Calculated properties

crystal  symmetry  case  theory  work function [eV]
BaAg4Cd(201)  Cmmm  -  GGA-PBEsol  3.27
Th2P3S(001)  Pmma  -  r²SCAN+rVV10  4.44
CaCo4(105)  I4/mmm  -  r²SCAN  3.55
BiPtSe  P213  (100) surface  r²SCAN+rVV10  4.54
Tm3Mg11  Immm  (130) surface  r²SCAN  3.77
DyGaSn(041)  Cmcm  -  r²SCAN  3.58
TiVC2  P-3m1  (10-14) surface  r²SCAN  4.19
L10 CoNi(101)  P4/mmm  -  r²SCAN  5.00
ZnGaAl2(102)  P4/mmm  -  r²SCAN+rVV10  4.41
Hf3C  Immm  (105) surface  r²SCAN+rVV10  3.32
LaMnB4  Cmmm  (221) surface  r²SCAN  3.27
NaLaThRuAsO2Te(001)  P4/nmm  -  r²SCAN  1.53
K4NaAlP2  Ibam  (010) surface  r²SCAN  2.53
La2MgBi(211)  Fm-3m  -  r²SCAN  2.88
Fe8Sn(3-1-21)  R-3  -  r²SCAN  3.99
Ti2Ru4BeSi  I41/amd  (114) surface  r²SCAN  4.19
PrRe4Si2(010)  Cmmm  -  r²SCAN  2.15
MnFe2CoAl4(104)  P4/mmm  -  r²SCAN  4.69
Y2Hg9Ge4F24(001)  P-1  -  r²SCAN+D4  4.68
CaMnSb3(010)  Pbcm  -  r²SCAN  4.08
Ta6O(112)  C2/c  -  r²SCAN  3.73
Ca4Zn2Te3(01-11)  P-3m1  -  r²SCAN+rVV10  2.92
Pt2Ga3  P63/mmc  (10-10) surface  GGA-PBEsol  4.34
MnFeSi2(110)  Fm-3m  -  r²SCAN  4.60